Simulation summary

Q: What does hybrid DFT (HSE06) give for H_i defect in amorphous In-W-Zn oxide, cation ratio In:W:Zn = 3:1:2 (remark: a learned potential made the glass; not checked against measurements; the RPA puts such levels lower in energy; single trapped electrons weren't searched, and may be lower in hybrids)?
A: The standard deviation among samples of the +1/-1 charge-state transition level, taking the energetically most favourable site for each charge and only hydridic H at charge -1 is 0.15 eV and the SD over samples of the (+1/-1) charge-transition level between the most stable sites of each charge is 0.27 eV.

Task: estimate the B3LYP-D4/C-PCM with no outer waters result for [CrF3(H2O)2]⁻(aq) (square pyramidal, quintet).
Answer: shortest Cr–F bond distance 1.950 Å, d_max(Cr–F) 1.956 Å, shortest chromium–water bond length 2.134 Å and longest Cr–OH2 bond length 2.560 Å

Task: estimate the RPBE//r²SCAN+rVV10 result for the reaction O-H* + Ti(C5Me5)(OMe)3 → O-Ti(C5Me5)(OMe)2* + MeOH (first ligand exchange) on hydroxylated anatase TiO2(001) with 4.7 terminal OH/nm² (1.28 nm² simulation cell) (remark: not checked against measurements).
Answer: energy of adsorption before reaction, with negative values for bound states -0.02 eV, overall reaction energy, from separated reactants to separated products 0.76 eV, energy of reaction from isolated reactants to isolated products, at the best site identified 0.35 eV, reaction energy excluding product desorption (separated reactants to adsorbed products) 1.06 eV and energy needed to release the adsorbed product into the gas phase -0.30 eV

Q: What does r²SCAN+rVV10 with HSE06 band edges give for a Cd_Ge center in orthorhombic GeSe?
A: The maximum stable charge state, q_max is 0.00 e.